Computed values

crystal  symmetry  case  theory  remark  result
IrF<sub>6</sub>* → IrF<sub>5</sub>* + F* on Ir(211) precovered with 7.3 CO/nm²  -  slab cell with a surface area of 1.09 nm²  harmonic transition-state theory on RPBE//rev-vdW-DF2  the layer has a lower arrangement that the search missed; the barrier may be too high, as the path starts above the reactants' lowest state; the layer rearranges into a higher form than its reference, and a lower one may exist; may be too fast, as any rise to the separated fragments isn't counted  log10 of the forward rate constant in s⁻¹ (200 °C) 2.7; log10 of the forward rate constant in s⁻¹ (300 °C) 4.4; log10 of the forward rate constant in s⁻¹ (400 °C) 5.6
amorphous oxide with a metal composition of In:Ga:Zn = 1:3:6  -  Zn atom (bonded to 4 O at 1.92 to 2.04 Å), defect-free, melt-quenched sample 5  r²SCAN with semicore states  such values missed their lab check; a learned potential made the glass  quadrupole coupling C_Q of ⁶⁷Zn 22.1 MHz
amorphous oxide with a metal composition of In:Ga:Zn = 2:1:2  -  Ga atom (bonded to 4 O; 3.53 Å from the defect) at an O vacancy (charge 0; the missing O was bonded to 2 In and 1 Zn; nearest metals In at 1.9 Å, Zn at 2.3 Å, Zn at 2.6 Å, In at 2.7 Å and Zn at 3.2 Å)  r²SCAN  not checked against measurements; a learned potential made the glass; it may ionize in a larger cell; with the core hole its sign may differ  initial-state Ga 1s binding-energy shift (relative to its element's mean in the defect-free film) -0.12 eV; initial-state Ga 1s binding-energy shift (relative to the same atom without the defect) -0.21 eV
Al<sub>3</sub>Sc (scandium trialuminide)  Pm-3m, no. 221  L1_2 structure, at 4 GPa hydrostatic pressure, shear on (111) along [11-2], other stresses relaxed, stress and strain measured from the pressurized state  RPBE  not checked against measurements  ideal shear strength (first peak of the true stress) 6.90 GPa; engineering shear strain at the peak stress 19.9 %
SiO<sub>2</sub>(101) (α-cristobalite, 4.9 single silanols/nm²)  -  band of the bend of OH bonded to B and Hf (mixed with the bend of OH bonded to Hf and Si; the lower in wavenumber of 2 such; one mode per cell) at the reacting site after the step B-O-H* + HfCl4 → B-O-HfCl3* + HCl (earlier: BCl3 binds at O-H and loses Cl as HCl, then H2O replaces the grafted group's Cl with OH, releasing HCl (twice)), 1.6 nm² per periodic cell  r²SCAN+rVV10  not checked against measurements; the product may have lower forms  infrared intensity (per cell, field normal to the surface) 26 km/mol
the reactant complex of the gas-phase abstraction Al(CH3CH(CH3)O)(CH3)2 + H → Al(CH3CH(CH2)O)(CH3)2 + H2  -  doublet  PW6B95-D3(BJ)//ωB97X-D3(BJ)  not checked against measurements  enthalpy at 298 K relative to the separated reactants -36.2 kJ/mol
gaseous Te(SiH3)2  -  name: bis(silyl)tellurium  binary-encounter-Bethe (BEB) theory on G0W0 levels//ωB97X-D3(BJ)  not checked against measurements  total electron-impact ionization cross section at 70 eV 14.9 Å²; total electron-impact ionization cross section at 100 eV 13.5 Å²; total electron-impact ionization cross section at 200 eV 9.73 Å²; total electron-impact ionization cross section at 500 eV 5.28 Å²; total electron-impact ionization cross section at 1000 eV 3.10 Å²
Ta<sub>4</sub>N<sub>3</sub>  I4/mmm, no. 139  point defect Ni<sub>i</sub>, NaCl-derived structure with ordered structural vacancies  RPBE on r²SCAN geometries  not checked against measurements  solution energy (against bulk Ni) 2.33 eV
hydroxylated monoclinic ZrO<sub>2</sub>(-111) surface (4.5 bridging OH/nm²)  -  surface O atom (bonded to H and Zr, and to Al of the adsorbate; 0.4 Å above the adsorbate-free surface's top heavy atom) beside intact adsorbed AlMe2(OiPr), adsorbate coverage of 0.75 per nm²  r²SCAN ΔSCF on r²SCAN+rVV10 geometries  its lab check passed, but had no case like this; a bond of the surface opens  core-level O 1s binding energy (from the vacuum level of the adsorbate-free surface, calibrated to one measured line) 536.96 eV; core-level O 1s binding-energy shift (relative to the substrate's own line) 2.30 eV; initial-state part of the O 1s shift (relative to the substrate's own line) 0.91 eV; final-state (screening) part of the O 1s shift (relative to the substrate's own line) 1.39 eV
N-terminated rock-salt TaN(111) / CsCl-type NiAl(110) junction  -  sequence from the lowest layer up, 11:8 near-coincidence of surface cells, strains within 1.8%, 8° rotation between one crystal's close-packed rows and the next's  PBEsol + Landauer transport  the same calculation in r2SCAN missed its lab check on sharp joins of pure metals; an idealized interface; a form of nearly equal energy has another resistance; a layer is distorted or partly rebuilt; this functional has a lower form  specific resistance 5.42 fΩ m²; Landauer conductance per area 0.1613 ×10¹⁵ S/m²
hydroxylated α-Al<sub>2</sub>O<sub>3</sub>(0001), with 5.1 terminal OH and 5.1 bridging OH per nm²  -  reaction O-H* + ZrCl4 → O-ZrCl3* + HCl (first ligand exchange), A<sub>cell</sub> = 1.37 nm²  HSE06-D3(BJ)//r²SCAN+rVV10  r2SCAN+rVV10 missed its lab check on barriers; other bonds change too  activation barrier (from the adsorbed state) 1.08 eV; overall barrier (largest rise from any state to a later one, desorption included) 1.24 eV
amorphous oxide with a metal composition of In:Ga:Zn = 5:1:3  -  Zn atom (bonded to 5 O; 2.69 Å from the defect) at interstitial H (charge -1; as H on metal; nearest metals In at 1.8 Å, In at 2.0 Å, Zn at 2.5 Å, Zn at 2.7 Å and In at 2.9 Å)  HSE06 on r²SCAN geometries  such values missed their lab check; a learned potential made the glass; usually not the lowest form at this charge  quadrupole coupling C_Q of ⁶⁷Zn -14.5 MHz
amorphous In-Ga-Zn oxide (In:Ga:Zn = 3:2:1)  -  O atom (bonded to 2 In and 1 Ga; 2.78 Å from the defect) at an O vacancy holding one H (charge +1; as H on metal; the missing O was bonded to 1 In and 2 Ga; nearest metals Ga at 1.7 Å, Ga at 2.1 Å, In at 2.5 Å, Ga at 3.0 Å and Zn at 3.6 Å)  HSE06 on r²SCAN geometries  such values missed their lab check; a learned potential made the glass  quadrupole coupling C_Q of ¹⁷O 5.81 MHz
Hf (hafnium)  P6<sub>3</sub>/mmc, no. 194  vanadium at a substitutional site  PBEsol on r²SCAN geometries  not checked against measurements  solution energy (against bulk V) 1.08 eV
amorphous ternary oxide containing indium and gallium in a mole ratio of 2 to 1  -  O atom (bonded to 4 In at 2.12 to 2.25 Å), defect-free, melt-quenched sample 3  LAK on r²SCAN geometries  such values missed their lab check; a learned potential made the glass; the sign means little, as η is near 1  quadrupole coupling C_Q of ¹⁷O 2.56 MHz
amorphous ternary oxide containing gallium and zinc in a mole ratio of 1 to 2  -  Ga atom (bonded to 4 O; 2.75 Å from the defect) at an O vacancy with one H 3.9 Å away (charge -1; as H on metal; the missing O was bonded to 4 Zn; the metals nearest to the vacant site are Zn at 1.6 Å, Zn at 1.8 Å, Zn at 1.9 Å, Zn at 2.1 Å and Zn at 2.9 Å)  r²SCAN  not checked against measurements; a learned potential made the glass; it may ionize in a larger cell; metals trap two of the electrons, and in HSE06 such forms are almost never as stable as charge +1; without the cell's charged background, about 0.2 eV higher per unit of positive charge; with the core hole its sign may differ  initial-state Ga 1s binding-energy shift (relative to its element's mean in the defect-free film) -0.34 eV; initial-state Ga 1s binding-energy shift (relative to the same atom without the defect) -0.09 eV